At the HSE06 level, an O vacancy near the interface of nitrided SiO2 on 4H-SiC(11-20) (0.6 Å into the amorphous SiO2 from interface 1, at a site bonded to 2 Si) (remark: one site in one model; this method missed its lab check) shows an effective Hubbard correlation energy U of the defect at charge +1 of -0.18 eV and an effective Hubbard correlation energy U of the defect at charge 0 of 4.64 eV. According to r2SCAN, a Si vacancy near the SiO2/relaxed Si0.5Ge0.5(001) interface (0.8 Å into the Si0.5Ge0.5 from interface 2, at a site bonded to 1 Ge + 2 O + 1 Si) (remark: one site in one model; the defect moves or rebonds away from this site; includes a wider rearrangement of the stack; the same calculation in HSE06 missed its lab check) has an effective Hubbard correlation energy U of the defect at charge 0 of 0.33 eV. According to HISS, O interstitial near the amorphous La2O3/amorphous SiO2 interface (1.8 Å into the amorphous La2O3 from interface 1, bonded to 4 La at charge +2, bonded to 4 La at charge -2) (remark: one site in one model; includes a wider rearrangement of the stack; the defect moves or rebonds away from this site; not converged with the cell's size; the same calculation in HSE06 missed its lab check) has an effective Hubbard correlation energy U of the defect at charge 0 of 1.79 eV and an effective Hubbard correlation energy U of the defect at charge -1 of -1.45 eV. At the r2SCAN level, O interstitial near the amorphous HfO2/amorphous InGaZnO4 interface (0.0 Å into the amorphous HfO2 from interface 1, bonded to 2 O at charge +2, bonded to 1 Ga + 1 Hf + 1 Zn at charge -2) (remark: one site in one model; includes a wider rearrangement of the stack; the defect moves or rebonds away from this site; not converged with the cell's size; its depth differs with its charge; the same calculation in HSE06 missed its lab check) shows an effective Hubbard correlation energy U of the defect at charge -1 of -1.26 eV. At the TASK level, O-site N near the a-HfO2/a-InGaZn4O7 interface (1.9 Å into the amorphous InGaZn4O7 from interface 2, at a site bonded to 1 Ga + 1 In + 2 Zn) (remark: one site in one model; includes a wider rearrangement of the stack; not converged with the cell's size; the same calculation in HSE06 missed its lab check) shows an effective Hubbard correlation energy U of the defect at charge +2 of -1.24 eV, an effective Hubbard correlation energy U of the defect at charge +1 of -1.35 eV and an effective Hubbard correlation energy U of the defect at charge 0 of 1.47 eV. At the r2SCAN+rVV10 level, Mo_Al near the a-Al2O3/monolayer MoS2 interface (2.0 Å into the amorphous Al2O3 from interface 1, at a site bonded to 4 O) (remark: one site in one model; includes a wider rearrangement of the stack; the defect moves or rebonds away from this site; not converged with the cell's size; an unsure charge correction; the same calculation in HSE06 missed its lab check) shows an effective Hubbard correlation energy U of the defect at charge +2 of 1.31 eV. According to HISS, a Ga vacancy near the interface of pseudomorphic Al0.5Ga0.5N on GaN(0001) (4.1 Å into the Al0.5Ga0.5N from interface 1, the Ga face, (0001), of GaN against Al0.5Ga0.5N, at a site bonded to 4 N) (remark: one site in one model; the same calculation in HSE06 missed its lab check) has an effective Hubbard correlation energy U of the defect at charge -1 of 0.54 eV and an effective Hubbard correlation energy U of the defect at charge -2 of 0.42 eV. According to HISS, molecular O2 at an interstitial site in a-Ga-Zn-O (Ga:Zn atomic ratio 1:1) (at a site beside a void where it rests at charge 0 as a triplet O2 molecule, with O bonded to Zn at 2.36 Å, and O bonded to no metal) (remark: a learned potential made the glass; not checked against measurements, and a related check on crystals missed; one site in one model) has a defect correlation energy U_eff of 0.24 eV.